Computed values

With r²SCAN+rVV10, we obtain for MgSrK2Br6 [P21/c, no. 14] a mean Bader charge (K) of 0.85 e, a mean Bader charge (Sr) of 1.58 e, a mean Bader charge (Mg) of 1.72 e and a mean Bader charge (Br) of -0.83 e.
Calculations on V2O5 [P-1, no. 2] with r2SCAN meta-GGA yield a mean Bader charge (V) of 2.30 e and a mean Bader charge (O) of -0.92 e.
With r²SCAN+rVV10, we obtain for CuPb2Br5 [C2/c, no. 15] a mean Bader charge (Pb) of 1.18 e, a mean Bader charge (Cu) of 0.59 e and a mean Bader charge (Br) of -0.59 e.
With r2SCAN meta-GGA, we obtain for AlNbTiC [P63mc, no. 186] a mean Bader charge (Ti) of 1.45 e, a mean Bader charge (Nb) of 1.05 e, a mean Bader charge (Al) of -0.56 e and a mean Bader charge (C) of -1.94 e.
With r2SCAN meta-GGA, we obtain for NbNiP [Pnma] a mean Bader charge (Nb) of 1.21 e, a mean Bader charge (Ni) of -0.11 e and a mean Bader charge (P) of -1.09 e.
Calculations on In2NiY5 [Pbam, no. 55] with r2SCAN meta-GGA yield a mean Bader charge (Y) of 1.37 e, a mean Bader charge (Ni) of -2.45 e and a mean Bader charge (In) of -2.21 e.
Calculations on VCaO3 [P-1, no. 2] with r²SCAN+U yield a mean Bader charge (Ca) of 1.59 e, a mean Bader charge (V) of 2.19 e and a mean Bader charge (O) of -1.26 e.
With r2SCAN meta-GGA, we obtain for SnPd14Y [P4/mmm, no. 123] a mean Bader charge (Y) of 1.73 e, a mean Bader charge (Pd) of -0.19 e and a mean Bader charge (Sn) of 0.88 e.
Calculations on Hf4GeAs7 [Pm] with r2SCAN meta-GGA yield a mean Bader charge (Hf) of 1.74 e, a mean Bader charge (Ge) of -0.37 e and a mean Bader charge (As) of -0.94 e.
With r2SCAN meta-GGA, we obtain for Al13Ru4 [C2/m, no. 12] a mean Bader charge (Ru) of -5.13 e and a mean Bader charge (Al) of 1.58 e.
With r2SCAN meta-GGA, we obtain for LiCm(CO3)2 [C2/c, no. 15] a mean Bader charge (Li) of 0.90 e, a mean Bader charge (Cm) of 2.30 e, a mean Bader charge (C) of 2.39 e and a mean Bader charge (O) of -1.33 e.
Calculations on PaPm3Cs3S8 [R-3m, no. 166] with r²SCAN+rVV10 yield a mean Bader charge (Cs) of 0.81 e, a mean Bader charge (Pm) of 1.96 e, a mean Bader charge (Pa) of 2.24 e and a mean Bader charge (S) of -1.32 e.
Calculations on Al4Ga2IrLa [P4/mmm, no. 123] with r2SCAN meta-GGA yield a mean Bader charge (La) of 1.42 e, a mean Bader charge (Ir) of -4.69 e, a mean Bader charge (Ga) of -1.73 e and a mean Bader charge (Al) of 1.68 e.
Calculations on Cu6BaTe6S [P2, no. 3] with r2SCAN meta-GGA yield a mean Bader charge (Ba) of 1.41 e, a mean Bader charge (Cu) of 0.26 e, a mean Bader charge (Te) of -0.36 e and a mean Bader charge (S) of -0.86 e.
With r2SCAN meta-GGA, we obtain for In3Rh3Mg [R-3m, no. 166] a mean Bader charge (Mg) of 1.59 e, a mean Bader charge (Rh) of -1.00 e and a mean Bader charge (In) of 0.47 e.
With r2SCAN meta-GGA, we obtain for FeMgLa4 [Immm, no. 71] a mean Bader charge (La) of 0.53 e, a mean Bader charge (Mg) of -0.84 e and a mean Bader charge (Fe) of -1.28 e.
With r2SCAN meta-GGA, we obtain for Mn3Pd4Ga [I4/mmm] a mean Bader charge (Mn) of 0.81 e, a mean Bader charge (Pd) of -0.71 e and a mean Bader charge (Ga) of 0.41 e.
With r²SCAN+rVV10, we obtain for Ag2BaSiTe2S2 [C2, no. 5] a mean Bader charge (Ag) of 0.26 e, a mean Bader charge (Ba) of 1.48 e, a mean Bader charge (Si) of 1.91 e, a mean Bader charge (Te) of -0.71 e and a mean Bader charge (S) of -1.24 e.
Calculations on C26H18N6PtS4 [P-1] with r²SCAN+rVV10 yield a mean Bader charge (Pt) of 0.24 e, a mean Bader charge (C) of 0.22 e, a mean Bader charge (N) of -1.29 e, a mean Bader charge (H) of 0.11 e and a mean Bader charge (S) of -0.06 e.
With r2SCAN meta-GGA, we obtain for MnFe3Al2 [Cmmm] a mean Bader charge (Mn) of -0.21 e, a mean Bader charge (Fe) of -0.64 e and a mean Bader charge (Al) of 1.06 e.
With r2SCAN meta-GGA, we obtain for linnaeite (Co3S4) a mean Bader charge (Co) of 0.82 e and a mean Bader charge (S) of -0.61 e.
With r2SCAN meta-GGA, we obtain for Co3Cr [Pmmn, no. 59] a mean Bader charge (Cr) of 0.75 e and a mean Bader charge (Co) of -0.25 e.
With r2SCAN meta-GGA, we obtain for Ni4Zr2ScGe2Si2 [Immm, no. 71] a mean Bader charge (Sc) of 1.53 e, a mean Bader charge (Zr) of 1.64 e, a mean Bader charge (Ni) of -0.54 e, a mean Bader charge (Ge) of -1.10 e and a mean Bader charge (Si) of -0.22 e.
With r2SCAN meta-GGA, we obtain for Ga3PtSc4 [Pmm2, no. 25] a mean Bader charge (Sc) of 1.52 e, a mean Bader charge (Pt) of -2.12 e and a mean Bader charge (Ga) of -1.32 e.